First-principles data

Calculations on H2S adsorbed on bare θ-TaN(0001), ending in Ta (coverage 1.12 per nm², reacted: split into S (on Ta) and 2 × H (on Ta), 2 S-H bonds opened) with r²SCAN+rVV10 (remark: this method missed its lab check; the surface is metastable, as it has a lower form; other products may be lower) yield an E_ads for reactive adsorption from the gas phase (negative if exothermic) of -6.86 eV.

Calculations on Zr(NMe2)4 adsorbed on Si(100)-(2×1), with one Cl on each dimer atom (coverage 0.85 per nm², reacted: split into ZrC6H18N3Cl (with Cl from the surface, unbound) and C2H6N (on Si), 1 Zr-N bond opened) with HSE06-D3//r²SCAN+rVV10 (remark: not checked against measurements; other products may be lower) yield an E_ads for reactive adsorption from the gas phase (negative if exothermic) of -0.92 eV.

Calculations on ZnEt2 adsorbed on bare rutile TiO2(110) (coverage 0.87 per nm², reacted: split into ZnC2H5 (on O) and C2H5 (on Ti), 1 Zn-C bond opened) with ωB97M-V//r²SCAN+rVV10 (remark: not checked against measurements; depends on the slab's thickness; other products may be lower) yield an E_ads for reactive adsorption from the gas phase (negative if exothermic) of -1.61 eV.

Calculations on 2,2,6,6-tetramethyl-3,5-heptanedione (enol) adsorbed on amorphous SiO2 with 2.1 OSiMe3 and 2.1 OH per nm² (coverage 0.69 per nm², reacted: C12H23O2 (with CH3 from the surface, on Si)) with RPBE-D3//r²SCAN+rVV10 (remark: not checked against measurements; one small patch, and a learned potential made the glass; the surface is metastable, as it has a lower form; other products may be lower) yield an E_ads for reactive adsorption from the gas phase (negative if exothermic) of -0.83 eV.

With ωB97M-V//r²SCAN+rVV10, we obtain for atomic N adsorbed on 4H-SiC(0001), with one H on each top Si atom (coverage 1.02 per nm², reacted: NH (with H from the surface, on Si)) (remark: not checked against measurements; other products may be lower) an E_ads for reactive adsorption from the gas phase (negative if exothermic) of -3.62 eV.

Calculations on acetic acid adsorbed on bare monoclinic ZrO2(-111) (coverage 0.75 per nm², reacted: split into C2H3O2 (on Zr) and H (on O), 1 O-H bond opened) with HSE06-D3//r²SCAN+rVV10 (remark: other products may be lower) yield an E_ads for reactive adsorption from the gas phase (negative if exothermic) of -2.75 eV.

With r²SCAN+rVV10, we obtain for adsorbed CH2 on bare Rh(111) (coverage 1.01 per nm², reacted: split into CH (on Rh) and H (on Rh), 1 C-H bond opened) (remark: this method missed its lab check; other products may be lower) an E_ads for reactive adsorption from the gas phase (negative if exothermic) of -4.86 eV.

Calculations on SiH2Cl2 adsorbed on hydroxylated wurtzite ZnO(10-10), with 3.0 terminal OH, 3.0 bridging OH and 3.0 H2O per nm² (coverage 0.75 per nm², reacted: split into SiOH3Cl (with OH from the surface, unbound) and Cl (on Zn), 1 Si-Cl bond opened) with HSE06-D3//r²SCAN+rVV10 (remark: not checked against measurements; other products may be lower) yield an E_ads for reactive adsorption from the gas phase (negative if exothermic) of -1.79 eV.

With HSE06-D3//r²SCAN+rVV10, we obtain for HCl adsorbed on fluorinated hexagonal La2O3(0001), with 15.0 F per nm² (coverage 0.83 per nm², reacted: split into Cl (on La) and H (on F), 1 Cl-H bond opened) (remark: not checked against measurements; one of several forms of this termination; the surface is metastable, as it has a lower form; other products may be lower) an E_ads for reactive adsorption from the gas phase (negative if exothermic) of -0.51 eV.

Calculations on BuPO3H2 adsorbed on amorphous HfO2 with 6.7 OH per nm² (coverage 0.42 per nm², reacted: split into C4H10PO3 (on Hf) and H (on O), 1 O-H bond opened) with r²SCAN+rVV10 (remark: not checked against measurements; one small patch, and a learned potential made the glass; other products may be lower) yield an E_ads for reactive adsorption from the gas phase (negative if exothermic) of -2.66 eV.

With r²SCAN+rVV10, we obtain for XeF2 on a Ge(100)-(2×1) slab whose dimer atoms each carry one H (coverage 0.78 per nm², reacted: split into Xe (unbound) and 2 × F (on Ge), 2 Xe-F bonds opened) (remark: not checked against measurements; other products may be lower) an E_ads for reactive adsorption from the gas phase (negative if exothermic) of -5.25 eV.

With r²SCAN+rVV10, we obtain for the ClF3/TiN(100) adsorption system with a bare substrate (coverage 0.86 per nm², reacted: split into Cl (on Ti) and 3 × F (on Ti), 3 Cl-F bonds opened) (remark: this method missed its lab check) an E_ads for reactive adsorption from the gas phase (negative if exothermic) of -14.13 eV.